{"formula": "aqueous [Zr(C6H5O7)(OH)2(H2O)2]⁻", "case": "capped octahedral, singlet, ligand bound by 1 alcohol O and 2 carboxyl O, protonated at carboxyl O; ligand, in any protonation state: citrate", "xc": "B3LYP-D4/C-PCM with 12 explicit outer waters", "mean bond length from Zr to the ligand's alcohol O [angstrom]": 2.092, "average bond distance between Zr and the carboxyl O of the ligand [angstrom]": 2.231, "average Zr–O(hydroxide) bond length [angstrom]": 2.071, "Zr–water bond distance (avg.) [angstrom]": 2.276, "number of H-bonds donated to outer-shell waters": 4, "number of hydrogen bonds donated to the solute by outer-shell water molecules": 9}